Simulation summary

scalar-relativistic ωB97M-V run on free pair of neutral silver and lutetium atoms, energies in the center-of-mass system, collision at zero impact parameter, lowest state found (remark: not checked against measurements) finished: minimum approach distance at an energy of 1000 eV = 0.719 Å, minimum approach distance at an energy of 3000 eV = 0.530 Å
scalar-relativistic r2SCAN run on free pair of neutral strontium and ruthenium atoms, energies in the center-of-mass system, collision at zero impact parameter, lowest state found (remark: not checked against measurements) finished: minimum approach distance at an energy of 1 eV = 1.827 Å, minimum approach distance at an energy of 3 eV = 1.728 Å, minimum approach distance at an energy of 10 eV = 1.562 Å, minimum approach distance at an energy of 30 eV = 1.369 Å, minimum approach distance at an energy of 100 eV = 1.127 Å, minimum approach distance at an energy of 300 eV = 0.905 Å
scalar-relativistic LDA run on an isolated pair of neutral Al and Fe atoms, lowest electronic state found, head-on collision, by centre-of-mass energy (remark: not checked against measurements) finished: minimum approach distance at an energy of 1000 eV = 0.4371 Å, minimum approach distance at an energy of 3000 eV = 0.2893 Å
scalar-relativistic LDA run on free pair of neutral scandium and tellurium atoms, energies in the center-of-mass system, collision at zero impact parameter, lowest state found (remark: not checked against measurements) finished: minimum approach distance at an energy of 1 eV = 1.867 Å, minimum approach distance at an energy of 3 eV = 1.805 Å, minimum approach distance at an energy of 10 eV = 1.655 Å, minimum approach distance at an energy of 30 eV = 1.430 Å, minimum approach distance at an energy of 100 eV = 1.136 Å, minimum approach distance at an energy of 300 eV = 0.859 Å